Crystal	Symmetry	Case	Functional	Result
α-tungsten trioxide (100)	P4/ncc	10.7-Å-thick slab	PBE	average nearest-neighbour interatomic distance 1.801 angstrom; slab thickness d between the centres of the outermost atoms 10.69 angstrom; minimum nearest-neighbour distance 1.722 angstrom
GaN (gallium nitride)	-	(10-10) surface, 13.8-Å-thick slab	PBEsol	average nearest-neighbour interatomic distance 1.901 angstrom; slab thickness d between the centres of the outermost atoms 11.90 angstrom; minimum nearest-neighbour distance 1.810 angstrom
Hf₂ZrTi₂N₅ (010)	Imm2	4.4-Å-thick slab	PBEsol	average nearest-neighbour interatomic distance 2.135 angstrom; slab thickness d between the centres of the outermost atoms 2.453 angstrom; minimum nearest-neighbour distance 2.094 angstrom
CoNiGeSi	P21/m	(010) surface, 4.9 Å film	PBE	average nearest-neighbour interatomic distance 2.256 angstrom; slab thickness d between the centres of the outermost atoms 3.293 angstrom; minimum nearest-neighbour distance 2.214 angstrom
TaNb₂N₃ (10-10)	P-62m	4.5-Å-thick slab	PBE	average nearest-neighbour interatomic distance 2.028 angstrom; slab thickness d between the centres of the outermost atoms 2.964 angstrom; minimum nearest-neighbour distance 1.986 angstrom
W2GeSi3	P4mm	(110) surface, 6.9 Å film	PBE	average nearest-neighbour interatomic distance 2.534 angstrom; slab thickness d between the centres of the outermost atoms 5.125 angstrom; minimum nearest-neighbour distance 2.488 angstrom
Sc₂In₂AlN₅ (100)	C2/m	18.3-Å-thick slab	r2SCAN	average nearest-neighbour interatomic distance 2.149 angstrom; slab thickness d between the centres of the outermost atoms 17.38 angstrom; minimum nearest-neighbour distance 1.877 angstrom
TaNbC	P3m1	(11-20) surface, 7.8 Å film	r2SCAN	average nearest-neighbour interatomic distance 2.119 angstrom; slab thickness d between the centres of the outermost atoms 6.132 angstrom; minimum nearest-neighbour distance 2.084 angstrom
Nb₂C (diniobium carbide)	-	(100) thin film, ≈11 Å thick, Nb → Ta substitution at the outermost Nb sites	PBEsol	average nearest-neighbour interatomic distance 2.135 angstrom; thickness excluding van der Waals radii 9.443 angstrom; distance from a substituent to the closest unsubstituted atom of the slab 2.083 angstrom
Ge₂SSe	Pmc2₁	atomically thin sheet, thickness of 3 layers	rev-vdW-DF2	average nearest-neighbour interatomic distance 2.485 angstrom; thickness excluding van der Waals radii 13.40 angstrom; average spacing between adjacent layers 5.388 angstrom
In₂Al₃As₄Sb (11-20)	R3m	6.3-Å-thick slab	PBEsol	average nearest-neighbour interatomic distance 2.505 angstrom; slab thickness d between the centres of the outermost atoms 4.963 angstrom; minimum nearest-neighbour distance 2.429 angstrom
Li₂HfF₆ (lithium hexafluorohafnate)	P-31m	(11-20) surface, 7.5-Å-thick slab	PBE	average nearest-neighbour interatomic distance 1.898 angstrom; slab thickness d between the centres of the outermost atoms 7.005 angstrom; minimum nearest-neighbour distance 1.705 angstrom